DFT (PBEsol) predicts that randomly distributed Ti_Cu substitutional defects in Cu (Fm-3m) (N_defects/N_sites = 2.9/100) has a shortest distance from Ti to the nearest Ti of 2.66 Å, a shortest distance from Ti to the nearest Cu of 2.50 Å and a shortest distance from Cu to the nearest Cu of 2.47 Å.